Computed values

HSE06 hybrid DFT gives a zinc-for-silicon substitution (Zn_Si) in β-silicon nitride (defect charge 0, total spin 1, approximate point group Cs) a spin population summed over all N atoms of 1.97 electrons, a spin population summed over all Si atoms of 0.00 electrons and a spin population summed over all Zn atoms of 0.02 electrons.
r2SCAN meta-GGA predicts that Th-doped Ir(111)/bcc Ta(110) coincidence interface (1 solute per 0.77 nm², 6:5 surface unit cell match, twist angle 19.5°, Ta strain 0.8% and -1.3%) (remark: not checked against measurements; an idealized interface, with no sites tried inside the Ta) has a minimum segregation energy over all sites, relative to a substitutional site in bulk Ir (negative if bound) of -0.71 eV.
r²SCAN+rVV10 gives an O atom (in C6H17HfN2O2; bonded to O and Hf) of the adsorbed product of the step O-Hf(NEtMe)3* + H2O2 → O-Hf(NEtMe)2(OOH)* + HNEtMe (earlier: Hf(NEtMe)4 binds at O-H and loses NEtMe as HNEtMe) on (101) face of alpha-cristobalite SiO2 carrying 4.9 hydroxyls per square nanometre as single silanols (θ = 0.61 nm⁻²) (remark: the product may have lower forms) an O–O bond length of 1.49 angstrom, a d_O-Hf of 2.05 angstrom and a height relative to the topmost heavy atom of the surface before adsorption of 2.3 angstrom.
r²SCAN + Boltzmann transport with electron-phonon scattering gives YCoC2 [Amm2] (axes a < b < c) (remark: this method missed its lab check on Hall coefficients for a constant mean free path; the functionals disagree on the Hall coefficient's sign) an initial slope dρ_H/dB of the ordinary Hall resistivity for B ∥ a at 295 K (negative if electron-like) of 4.29 ×10⁻¹⁰ m³/C, a normal Hall coefficient at 295 K (low field along b, negative for n-type conduction) of 3.04 ×10⁻¹⁰ m³/C, a low-field ordinary Hall coeff. (295 K, B ∥ c, n-type negative) of -8.90 ×10⁻¹⁰ m³/C and an ordinary RH at 295 K (low-field limit, directional average, negative if electron-like) of -0.522 ×10⁻¹⁰ m³/C.
transition-state theory on rev-vdW-DF2//r²SCAN+rVV10 predicts that the reaction O-H* + HfCl4 → O-HfCl3* + HCl at a full inhibitor layer of bis(dimethylamino)dimethylsilane (bound by SiMe2(NMe2)2 + H* → SiC4H12N* + C2H7N; 3.1 per nm²) on amorphous Ta2O5 with 4.7 OH/nm² (at a gas pressure of 10 Pa, in a 1.27 nm² simulation cell) (remark: not checked against measurements; an unconfirmed saddle; one patch of a glass that a learned potential made; the separated products may be too high; the slab has a lower form; with estimated vibrations) has a log10(r_net / s⁻¹) per site at 150 °C, competing reactions neglected of -15.3, a log10(r_net / s⁻¹) per site at 250 °C, competing reactions neglected of -12.8 and a log10(r_net / s⁻¹) per site at 350 °C, competing reactions neglected of -11.0.
PBEsol + Boltzmann transport with a constant mean free path predicts that Ca3Ga5 [Cmcm] (r²SCAN geometry, a < b < c setting) (remark: the same calculation in r2SCAN missed its lab check; so anisotropic that a polycrystal's value can lie far from the mean) has a 295 K Hall concentration (unsigned, from the mean Hall coefficient) of 1.10 ×10²² cm⁻³ and a Hall mobility per nanometre of carrier mean free path (T = 295 K) of 1.84 cm²/Vs.
rev-vdW-DF2 gives the reaction SiIN(CH3)2* → SiN(CH3)2* + I* on Si-terminated ZrSi2(021) (axes c < a < b) (remark: this method missed its lab check) an activation barrier relative to the adsorbed reactant of 0.15 eV.
PBE0-D3(BJ)//ωB97X-D3(BJ) gives the gas-phase dissociative ionization e⁻ + B(vinyl)2 → B(vinyl)⁺ + C2H3 + 2 e⁻ (remark: not checked against measurements) a 0 K thermochemical limit for the reaction of 12.69 eV.